Within the mean of r²SCAN and BEEF-vdW, an oxygen adlayer on a Fe(110) slab strained by +0.5% is found to have an adsorption energy of oxygen at a coverage of 1/4 ML of -3.43 eV, an adsorption energy of oxygen on increasing the coverage from 1/4 to 1/2 ML of -2.28 eV, an adsorption energy of oxygen on increasing the coverage from 1/2 to 1 ML of -1.36 eV, a work function at 1/4 ML relative to the clean surface of 0.51 eV, a ν(O–surface) at 1/4 ML coverage of 479 cm-1 and a swap energy of the two topmost layers of the oxygen-covered surface of 0.00 eV per atom.
Within r²SCAN (VASP, free layers: 2, k points: 12, layers: 4), an oxygen adlayer on an Au(111) slab strained by -2% is found to have an adsorption energy of oxygen at a coverage of 1/4 ML of 0.03 eV and a work function at 1/4 ML relative to the clean surface of 0.74 eV.
oxygen on Re(0001) at -2% strain was studied in HSE06 (our DFT code, free layers: 2, k points: 12, layers: 4), where its adsorption energy of oxygen at a coverage of 1/4 ML equals -3.58 eV, its adsorption energy of oxygen on increasing the coverage from 1/4 to 1/2 ML equals -3.42 eV and its work function at 1/4 ML relative to the clean surface equals 0.01 eV.
an oxygen adlayer on Re(0001) with the second metal layer replaced by Tc was studied in the mean of r²SCAN and BEEF-vdW, where its adsorption energy of oxygen at a coverage of 1/4 ML equals -3.55 eV, its ν(O–surface) at 1/4 ML coverage equals 531 cm-1 and its swap energy of the two topmost layers of the oxygen-covered surface equals -0.20 eV per atom.
an oxygen adlayer on a Pd(111) slab strained by -3% was studied in the mean of r²SCAN and BEEF-vdW, where its adsorption energy of oxygen at a coverage of 1/4 ML equals -1.18 eV, its adsorption energy of oxygen on increasing the coverage from 1/4 to 1/2 ML equals -0.33 eV, its adsorption energy of oxygen on increasing the coverage from 1/2 to 1 ML equals 1.09 eV, its work function at 1/4 ML relative to the clean surface equals 0.55 eV, its ν(O–surface) at 1/4 ML coverage equals 479 cm-1 and its swap energy of the two topmost layers of the oxygen-covered surface equals 0.00 eV per atom.
O on Ni–Cu–Ni(111) under +1% strain was studied in the mean of r²SCAN and BEEF-vdW, where its adsorption energy of oxygen at a coverage of 1/4 ML equals -2.62 eV, its adsorption energy of oxygen on increasing the coverage from 1/4 to 1/2 ML equals -1.60 eV and its swap energy of the two topmost layers of the oxygen-covered surface equals 0.40 eV per atom.
atomic oxygen on the Re monolayer supported on Ru(0001) was studied in r²SCAN (our DFT code, four layers), where its adsorption energy of oxygen at a coverage of 1/4 ML equals -3.58 eV.
Within the mean of r²SCAN and BEEF-vdW, O adsorbed on monolayer Co on Ni(111) under +2% strain is found to have an adsorption energy of oxygen at a coverage of 1/4 ML of -2.76 eV, an adsorption energy of oxygen on increasing the coverage from 1/4 to 1/2 ML of -1.78 eV, an adsorption energy of oxygen on increasing the coverage from 1/2 to 1 ML of -1.22 eV, a work function at 1/4 ML relative to the clean surface of 0.50 eV, a ν(O–surface) at 1/4 ML coverage of 470 cm-1 and a swap energy of the two topmost layers of the oxygen-covered surface of 0.054 eV per atom.